Computed values

Au2ZnGa (space group P4/mmm, tetragonal) was studied in DFT-r2SCAN, where its L* equals 90, its CIELAB a* equals 0.00, its CIE b* equals 3 and its chroma C* equals 3.
CrCo7 (space group P-6m2, hexagonal) was studied in DFT-r2SCAN, where its L* equals 87, its CIELAB a* equals 0.00, its CIE b* equals 0.00 and its chroma C* equals 0.00.
Within DFT-r2SCAN, BaY2AgAu2In3 (space group Amm2, orthorhombic) is found to have a L* of 79, a CIELAB a* of 3, a CIE b* of -1 and a chroma C* of 4.
TiRh4Zn2Sn (space group P4/mmm) was studied in DFT-r2SCAN, where its L* equals 78, its CIELAB a* equals -1, its CIE b* equals -1 and its chroma C* equals 1.